First-principles data

Crystal & Symmetry & System & Functional & Remark & Result \\
\hline
Pt-Hg compound PtHg$_{4}$ & Im$\bar{3}$m & after r2SCAN structural relaxation & PBEsol + Boltzmann transport with a constant mean free path & the same calculation in r2SCAN missed its lab check & weak-field ordinary Hall coefficient at 295 K 15.0 ×10⁻¹⁰ m³/C \\
Li-Tl compound Li$_{2}$Tl & Cmcm & structure optimized with r2SCAN, axes chosen so that b > c > a & LAK + Boltzmann transport with a constant mean free path & the same calculation in r2SCAN missed its lab check & low-field Hall coefficient R$_{0}$ for H ∥ a at T = 295 K 2.74 ×10⁻¹⁰ m³/C; ordinary low-field Hall coefficient R$_{H}$ for B ∥ b at 295 K (negative for electrons) 1.86 ×10⁻¹⁰ m³/C; initial slope dρ_H/dB of the ordinary Hall resistivity at 295 K for B ∥ c (negative if electron-like) 0.938 ×10⁻¹⁰ m³/C; ordinary Hall coefficient R$_{0}$ in the weak-field limit at 295 K, averaged over directions (negative for electron-like carriers) 1.84 ×10⁻¹⁰ m³/C \\
SrNi$_{2}$Ge (strontium nickel germanide) & P6$_{3}$/mmc & after r2SCAN structural relaxation & r2SCAN+SOC + Boltzmann transport with a constant relaxation time & the same calculation in r2SCAN missed its lab check on Hall coefficients for a constant mean free path; so anisotropic that a polycrystal's value can lie far from the mean & low-field Hall coefficient R$_{0}$ for H ∥ a at T = 295 K -0.958 ×10⁻¹⁰ m³/C; initial slope dρ_H/dB of the ordinary Hall resistivity at 295 K for B ∥ c (negative if electron-like) 0.902 ×10⁻¹⁰ m³/C; ordinary Hall coefficient R$_{0}$ in the weak-field limit at 295 K, averaged over directions (negative for electron-like carriers) -0.338 ×10⁻¹⁰ m³/C \\
MgNi2Sn & Fm-3m & r2SCAN structure & LAK + Boltzmann transport with a constant mean free path & the same calculation in r2SCAN missed its lab check & weak-field ordinary Hall coefficient at 295 K 0.669 ×10⁻¹⁰ m³/C \\
Ba-Ni-Al compound BaNi$_{2}$Al$_{9}$ & P6/mmm & after r2SCAN structural relaxation & PBEsol + Boltzmann transport with a constant relaxation time & the same calculation in r2SCAN missed its lab check on Hall coefficients for a constant mean free path; a component's sign depends on the scattering that is assumed & low-field Hall coefficient R$_{0}$ for H ∥ a at T = 295 K 5.45 ×10⁻¹⁰ m³/C; initial slope dρ_H/dB of the ordinary Hall resistivity at 295 K for B ∥ c (negative if electron-like) 4.56 ×10⁻¹⁰ m³/C; ordinary Hall coefficient R$_{0}$ in the weak-field limit at 295 K, averaged over directions (negative for electron-like carriers) 5.15 ×10⁻¹⁰ m³/C \\
B19 WIr & - & short axis b, intermediate axis a, long axis c & RPBE + Boltzmann transport with electron-phonon scattering & the same calculation in r2SCAN missed its lab check on Hall coefficients for a constant mean free path & low-field Hall coefficient R$_{0}$ for H ∥ a at T = 295 K 3.00 ×10⁻¹⁰ m³/C; ordinary low-field Hall coefficient R$_{H}$ for B ∥ b at 295 K (negative for electrons) 3.75 ×10⁻¹⁰ m³/C; initial slope dρ_H/dB of the ordinary Hall resistivity at 295 K for B ∥ c (negative if electron-like) 2.22 ×10⁻¹⁰ m³/C; ordinary Hall coefficient R$_{0}$ in the weak-field limit at 295 K, averaged over directions (negative for electron-like carriers) 2.99 ×10⁻¹⁰ m³/C; μ$_{Hall}$ (295 K, e-ph scattering only, from direction-averaged quantities) 25 cm²/Vs \\
Pt$_{5}$InAs (platinum indium arsenide) & P4/mmm & after r2SCAN structural relaxation & PBEsol + Boltzmann transport with a constant mean free path & the same calculation in r2SCAN missed its lab check; a component's sign depends on the scattering that is assumed & low-field Hall coefficient R$_{0}$ for H ∥ a at T = 295 K -2.51 ×10⁻¹⁰ m³/C; initial slope dρ_H/dB of the ordinary Hall resistivity at 295 K for B ∥ c (negative if electron-like) 17.4 ×10⁻¹⁰ m³/C; ordinary Hall coefficient R$_{0}$ in the weak-field limit at 295 K, averaged over directions (negative for electron-like carriers) 4.14 ×10⁻¹⁰ m³/C \\
vanadium aluminium carbide MAX phase & - & after r2SCAN structural relaxation & PBEsol + Boltzmann transport with a constant mean free path & the same calculation in r2SCAN missed its lab check; a component's sign depends on the scattering that is assumed; so anisotropic that a polycrystal's value can lie far from the mean & low-field Hall coefficient R$_{0}$ for H ∥ a at T = 295 K -0.589 ×10⁻¹⁰ m³/C; initial slope dρ_H/dB of the ordinary Hall resistivity at 295 K for B ∥ c (negative if electron-like) 0.650 ×10⁻¹⁰ m³/C; ordinary Hall coefficient R$_{0}$ in the weak-field limit at 295 K, averaged over directions (negative for electron-like carriers) -0.176 ×10⁻¹⁰ m³/C \\